Computed values

non-crystalline InGaZnO₄, O atom (bonded to 2 In and 1 Ga at 1.87 to 2.14 Å), defect-free, quenched sample 1
functional: LAK on r2SCAN geometries
remark: such values missed their lab check; a learned potential made the glass
C_Q(¹⁷O): 5.57 MHz

amorphous In-Ga oxide (In:Ga = 2:1), O atom (bonded to 3 In and 1 Ga; 3.91 Å from the defect) at interstitial H (charge -1; as a hydroxyl; nearest metals In at 2.4 Å, In at 2.6 Å, In at 2.7 Å, In at 2.8 Å and Ga at 3.1 Å)
functional: LAK on r2SCAN geometries
remark: such values missed their lab check; a learned potential made the glass; metals trap two of the electrons, and in HSE06 such forms are almost never as stable as charge +1; the sign means little, as η is near 1
C_Q(¹⁷O): -1.04 MHz